Simulation summary

r2SCAN ΔSCF on r2SCAN+rVV10 geometries run on Cu(100) (clean surface), surface Cu atom (bonded to 8 Cu, and to F of the adsorbate; 0.1 Å above the adsorbate-free surface's top heavy atom; one of 4 alike) beside reacted NF3 (split into FN (on Cu) and 2 × F (on Cu)), θ = 0.99 nm⁻² (remark: its lab check passed, but had no case like this; other products may be lower) finished: BE(Cu 2p3/2) relative to the Fermi edge with single-line experimental calibration = 932.16 eV, Cu 2p3/2 relative binding energy (substrate line set to zero) = -0.65 eV, initial-state Cu 2p3/2 chemical shift referenced to the substrate signal = -0.75 eV, final-state term of ΔEB(Cu 2p3/2) relative to the substrate peak = 0.10 eV
PBEsol ΔSCF on r2SCAN+rVV10 geometries run on bare Cu2O (111) substrate, surface Cu atom (bonded to O, and to C, O and Mo of the adsorbate; 0.7 Å below the adsorbate-free surface's top heavy atom) beside intact adsorbed Mo(CO)6, θ = 0.81 nm⁻² (remark: its lab check passed, but had no case like this; another termination may be more stable; the surface is metastable, as it has a lower form; partly dissociated, with a bond stretched by over 18%; includes a rearrangement of the slab; its calibration, in a metal, may not carry over; a bond of the surface opens; less sure for a transition metal in a compound) finished: Cu 2p3/2 binding energy (referenced to the vacuum level of the adsorbate-free surface, calibrated to one measured line) = 938.06 eV